formula	space group	system	method	remark	result
monoclinic HfO2	P21/c	Ba on Hf's site next to F on O's site, charge 0, spin 1/2, on the O site with 3 Hf at a mean 2.08 Å, about C1 symmetry, nucleus: O with 1 O at 2.04 Å and 4 Hf at 2.13 to 2.76 Å, with the most spin	HSE06	this charge is never the stable one	¹⁷O hyperfine coupling (A_xx + A_yy + A_zz)/3 -84.1 MHz; electron–nuclear dipolar coupling constant T for ¹⁷O (A∥ = A_iso + 2T) -86.5 MHz; nuclear quadrupole coupling constant of ¹⁷O -7.51 MHz; EFG asymmetry parameter η 0.11; spin density integrated over the atom's Voronoi cell 0.525 electrons; site-projected net spin of s character (PAW sphere) 0.014 electrons
alpha-Al2O3	R-3c, No. 167	Si–Cl complex (Si_Al–Cl_O), charge -1, spin 1/2, about C1 symmetry, nucleus: O with 4 Al at 1.87 to 1.98 Å, 2.72 Å from the atom with the most spin	PBEsol on HSE06 geometries	-	¹⁷O hyperfine coupling (A_xx + A_yy + A_zz)/3 -24.7 MHz; electron–nuclear dipolar coupling constant T for ¹⁷O (A∥ = A_iso + 2T) -3.19 MHz; nuclear quadrupole coupling constant of ¹⁷O 2.36 MHz; spin density integrated over the atom's Voronoi cell 0.024 electrons
m-ZrO2	-	Ga–Cl complex (Ga_Zr–Cl_O), charge +1, spin 1/2, on the O site with 3 Zr at a mean 2.09 Å, about C1 symmetry, nucleus: O with 1 Ga at 1.89 Å and 2 Zr at 2.10 to 2.13 Å, 2.72 Å from the atom with the most spin	PBEsol on HSE06 geometries	this charge is never the stable one	¹⁷O hyperfine coupling (A_xx + A_yy + A_zz)/3 -2.62 MHz; electron–nuclear dipolar coupling constant T for ¹⁷O (A∥ = A_iso + 2T) -4.60 MHz; nuclear quadrupole coupling constant of ¹⁷O -3.37 MHz; spin density integrated over the atom's Voronoi cell 0.027 electrons